Simulation summary

## SiBr3N(CH3)2 adsorbed on Si-terminated hexagonal MoSi2(10-11)
detailed balance with unit sticking on optB88-vdW//rev-vdW-DF2 results
remark: the same calculation in rev-vdW-DF2 missed its lab check on binding energies
log10 k_des (s⁻¹) at 200 °C: 9.4
log10 k_des (s⁻¹) at 300 °C: 10.9
log10 k_des (s⁻¹) at 400 °C: 11.8

## O2 on the Si-terminated (111) surface of C54-phase TiSi2
detailed balance with unit sticking on RPBE//rev-vdW-DF2 results
remark: the same calculation in rev-vdW-DF2 missed its lab check on binding energies; some starts fell apart, so it may be short-lived
log10 k_des (s⁻¹) at 200 °C: -2.4
log10 k_des (s⁻¹) at 300 °C: 0.8
log10 k_des (s⁻¹) at 400 °C: 3.0

## H2 adsorbed on Ru(10-11)
detailed balance with unit sticking on optB88-vdW//rev-vdW-DF2 results
remark: the same calculation in rev-vdW-DF2 missed its lab check on binding energies; some starts fell apart, so it may be short-lived
log10 k_des (s⁻¹) at 200 °C: 9.6
log10 k_des (s⁻¹) at 300 °C: 10.4
log10 k_des (s⁻¹) at 400 °C: 10.9

## SiH2F2* on Si-terminated PtSi(011) (setting with b < a < c)
detailed balance with unit sticking on rev-vdW-DF2 results
remark: this method missed its lab check on binding energies
log10 k_des (s⁻¹) at 200 °C: 13.0
log10 k_des (s⁻¹) at 300 °C: 13.3
log10 k_des (s⁻¹) at 400 °C: 13.4

## Al(CH3CH(CH2)CH3)2Cp adsorbed on Al-terminated γ-TiAl(110)
detailed balance with unit sticking on optB88-vdW//rev-vdW-DF2 results
remark: the same calculation in rev-vdW-DF2 missed its lab check on binding energies; some starts fell apart, so it may be short-lived
log10 k_des (s⁻¹) at 200 °C: 10.1
log10 k_des (s⁻¹) at 300 °C: 11.7
log10 k_des (s⁻¹) at 400 °C: 12.8

## CH3CCC(CH3)O/RuAl(100) (Al-terminated)
detailed balance with unit sticking on r²SCAN+rVV10//rev-vdW-DF2 results
remark: the same calculation in rev-vdW-DF2 missed its lab check on binding energies
log10 k_des (s⁻¹) at 200 °C: -11.3
log10 k_des (s⁻¹) at 300 °C: -6.0
log10 k_des (s⁻¹) at 400 °C: -2.3

## CH3F/TaSi2(10-12) (Si-terminated)
detailed balance with unit sticking on r²SCAN+rVV10//rev-vdW-DF2 results
remark: the same calculation in rev-vdW-DF2 missed its lab check on binding energies
log10 k_des (s⁻¹) at 200 °C: 11.9
log10 k_des (s⁻¹) at 300 °C: 12.1
log10 k_des (s⁻¹) at 400 °C: 12.2

## CoCl2 on Co/Si-terminated CoSi2(110)
detailed balance with unit sticking on optB88-vdW//rev-vdW-DF2 results
remark: the same calculation in rev-vdW-DF2 missed its lab check on binding energies
log10 k_des (s⁻¹) at 200 °C: -17.6
log10 k_des (s⁻¹) at 300 °C: -11.5
log10 k_des (s⁻¹) at 400 °C: -7.2

## CoO adsorbate on Co(0001)
detailed balance with unit sticking on RPBE//rev-vdW-DF2 results
remark: the same calculation in rev-vdW-DF2 missed its lab check on binding energies
log10 k_des (s⁻¹) at 200 °C: -19.9
log10 k_des (s⁻¹) at 300 °C: -13.5
log10 k_des (s⁻¹) at 400 °C: -9.0

## Al(Me-amd)(C2H5)2 adsorbed on Al/Ir-terminated IrAl(110), Me-amd: N,N'-dimethylacetamidinate
detailed balance with unit sticking on r²SCAN+rVV10//rev-vdW-DF2 results
remark: the same calculation in rev-vdW-DF2 missed its lab check on binding energies
log10 k_des (s⁻¹) at 200 °C: -3.1
log10 k_des (s⁻¹) at 300 °C: 1.3
log10 k_des (s⁻¹) at 400 °C: 4.3

## cyclo[C(CCH)CHCHCHCHCH] surface species on molybdenum (110)
detailed balance with unit sticking on rev-vdW-DF2 results
remark: this method missed its lab check on binding energies
log10 k_des (s⁻¹) at 200 °C: -40.7
log10 k_des (s⁻¹) at 300 °C: -30.2
log10 k_des (s⁻¹) at 400 °C: -22.8

## HI adsorbed on (10-11)-oriented ε-TaN terminated by nitrogen atoms
detailed balance with unit sticking on r²SCAN+rVV10//rev-vdW-DF2 results
remark: the same calculation in rev-vdW-DF2 missed its lab check on binding energies; some starts fell apart, so it may be short-lived
log10 k_des (s⁻¹) at 200 °C: 2.4
log10 k_des (s⁻¹) at 300 °C: 4.6
log10 k_des (s⁻¹) at 400 °C: 6.1

## AlI adsorbed on Al-terminated theta-CuAl2(001)
detailed balance with unit sticking on rev-vdW-DF2 results
remark: this method missed its lab check on binding energies
log10 k_des (s⁻¹) at 200 °C: -3.7
log10 k_des (s⁻¹) at 300 °C: -0.3
log10 k_des (s⁻¹) at 400 °C: 2.1

## I2/NiSi2(111) (Si-terminated)
detailed balance with unit sticking on rev-vdW-DF2 results
remark: this method missed its lab check on binding energies
log10 k_des (s⁻¹) at 200 °C: 5.8
log10 k_des (s⁻¹) at 300 °C: 7.4
log10 k_des (s⁻¹) at 400 °C: 8.5

## IrF5* on Si-terminated IrSi(011) (setting with b < a < c)
detailed balance with unit sticking on rev-vdW-DF2 results
remark: this method missed its lab check on binding energies; some starts fell apart, so it may be short-lived
log10 k_des (s⁻¹) at 200 °C: -41.7
log10 k_des (s⁻¹) at 300 °C: -31.2
log10 k_des (s⁻¹) at 400 °C: -23.9

## HCHO/Al3Ta(110) (Al-terminated)
detailed balance with unit sticking on r²SCAN+rVV10//rev-vdW-DF2 results
remark: the same calculation in rev-vdW-DF2 missed its lab check on binding energies
log10 k_des (s⁻¹) at 200 °C: -0.3
log10 k_des (s⁻¹) at 300 °C: 2.8
log10 k_des (s⁻¹) at 400 °C: 4.9

## Al(CH3CH(CH2)CH3)2(Me-amd) adsorbed on Al/Co-terminated CoAl(110), Me-amd: N,N'-dimethylacetamidinate
detailed balance with unit sticking on optB88-vdW//rev-vdW-DF2 results
remark: the same calculation in rev-vdW-DF2 missed its lab check on binding energies; the program warned about an electronic state
log10 k_des (s⁻¹) at 200 °C: -1.2
log10 k_des (s⁻¹) at 300 °C: 2.8
log10 k_des (s⁻¹) at 400 °C: 5.6

## N2 adsorbed on Si-terminated ZrSi2(021) (axes c < a < b)
detailed balance with unit sticking on r²SCAN+rVV10//rev-vdW-DF2 results
remark: the same calculation in rev-vdW-DF2 missed its lab check on binding energies
log10 k_des (s⁻¹) at 200 °C: 12.0
log10 k_des (s⁻¹) at 300 °C: 12.5
log10 k_des (s⁻¹) at 400 °C: 12.9

## HCl on the Ni/Si-terminated NiSi(010) surface (b < a < c setting)
detailed balance with unit sticking on rev-vdW-DF2 results
remark: this method missed its lab check on binding energies
log10 k_des (s⁻¹) at 200 °C: 11.7
log10 k_des (s⁻¹) at 300 °C: 12.0
log10 k_des (s⁻¹) at 400 °C: 12.2

## SiF2 adsorbed on Si-terminated MnP-type RhSi(011) (axes b < a < c)
detailed balance with unit sticking on rev-vdW-DF2 results
remark: this method missed its lab check on binding energies
log10 k_des (s⁻¹) at 200 °C: -8.5
log10 k_des (s⁻¹) at 300 °C: -4.1
log10 k_des (s⁻¹) at 400 °C: -1.1

## N(CH3)3 on Al/Ni-terminated NiAl(110)
detailed balance with unit sticking on rev-vdW-DF2 results
remark: this method missed its lab check on binding energies
log10 k_des (s⁻¹) at 200 °C: 7.0
log10 k_des (s⁻¹) at 300 °C: 8.6
log10 k_des (s⁻¹) at 400 °C: 9.8

## N(CH3)3 adsorbate on Cu(111)
detailed balance with unit sticking on optB88-vdW//rev-vdW-DF2 results
remark: the same calculation in rev-vdW-DF2 missed its lab check on binding energies
log10 k_des (s⁻¹) at 200 °C: 7.6
log10 k_des (s⁻¹) at 300 °C: 9.1
log10 k_des (s⁻¹) at 400 °C: 10.1

## H2 adsorbate on Rh(111)
detailed balance with unit sticking on rev-vdW-DF2 results
remark: this method missed its lab check on binding energies
log10 k_des (s⁻¹) at 200 °C: 9.4
log10 k_des (s⁻¹) at 300 °C: 10.2
log10 k_des (s⁻¹) at 400 °C: 10.7

## IrCl3 adsorbate on Ir(111)
detailed balance with unit sticking on r²SCAN+rVV10//rev-vdW-DF2 results
remark: the same calculation in rev-vdW-DF2 missed its lab check on binding energies
log10 k_des (s⁻¹) at 200 °C: -33.7
log10 k_des (s⁻¹) at 300 °C: -24.6
log10 k_des (s⁻¹) at 400 °C: -18.3